DFT results

Crystal; System; Method; Computed bandgap [eV]
tungsten telluride (WTe2); two-dimensional structure, bilayer, one layer rotated by 180°, Te at the hollow site; DFT-LDA; 1.07